A neutral yttrium-on-scandium antisite (Y_{Sc}) (site 1 of 3) in monoclinic YScN2 (No. 5) (36-atom simulation cell) was studied in EV93, where its calculated widest gap near the Fermi level equals 0.279 eV and its calculated gap between filled and empty levels equals 0.279 eV.

Within HSE06, Ir substituting for Co in Ca2CoCuN2 (Pmmm) (1 in 4) is found to have a substitution energy of 0.67 eV.

Within PET-OMat-S (machine-learned potential), a rhombohedral GdTlSe2(11-20) slab (No. 166) (thickness t = 8.3 Å) is found to have a surface energy of 0.50 J/m2.

The (100) surface of MnAuO3 (P21/m) (13.3 Å film) was studied in PBEsol (remark: not the ground state), where its surface energy equals 0.87 J/m2.

Within LDA, a tetragonal LaRhAsO(100) slab (No. 129) (thickness t = 6.1 Å) is found to have a work function of 3.87 eV.

Within N12-SX, trigonal RhPd (No. 156) is found to have a calculated band gap of 0.00 eV.

orthorhombic Zr2Al (No. 63) was studied in r2SCAN, where its calculated band gap equals 0.00 eV. Experimentally, Zr2Al (phase not stated) has a band gap of 0 eV (metallic, no gap).

Within SevenNet-0 (machine-learned potential), monoclinic Ti3GaAl2 (No. 12) is found to have a volume of 16.0 Å³/atom.